{"compound": "rocksalt strontia", "space_group": "Fm-3m, no. 225", "system": "ion: H, by: interstitial, directions: 3", "method": "a learned potential (on structures that it relaxed and DFT didn't)", "MLIP hydrogen interstitial migration energy for three-dimensional diffusion [eV]": 0.91}
{"compound": "orthorhombic perovskite SrTcO3", "space_group": "Pnma, no. 62", "system": "ion: H, by: interstitial, directions: 3", "method": "a learned potential (on structures that it relaxed and DFT didn't)", "MLIP hydrogen interstitial migration energy for three-dimensional diffusion [eV]": 0.49}
{"compound": "Ca3Dy2Ge3O12 garnet", "system": "ion: H, by: interstitial, directions: 3", "method": "a learned potential (on structures that it relaxed and DFT didn't)", "MLIP hydrogen interstitial migration energy for three-dimensional diffusion [eV]": 0.81}
{"compound": "vanadia", "space_group": "P4/n, no. 85", "system": "ion: H, by: interstitial, directions: 3", "method": "a learned potential (on structures that it relaxed and DFT didn't)", "MLIP hydrogen interstitial migration energy for three-dimensional diffusion [eV]": 0.41}